DFT results

r2SCAN+rVV10 run on amorphous SiO2 with a surface OH concentration of 4.1 × 10¹⁴ cm⁻², etch step (*O)SiF3 + HF(g) + H2O(g) → *OH + H2O(g) + SiF4(g) (HF breaking the last Si-O back bond, with H2O as the proton's relay; once the site has reacted with 2 HF), four-coordinate silicon site, initial bond distances 1.56, 1.57 and 1.57 Å to fluorine and 1.60 Å to oxygen, 1.45 nm² cell (remark: one patch of a glass that a learned potential made; one site of one small amorphous model; the saddle covers only a later part of the step; the saddle covers only part of the step; the surface is metastable, as it has a lower form) finished: q_Bader(Si, reacting atom) at the TS = 3.40 e, q_Bader(F, reacting atom) at the TS = -0.84 e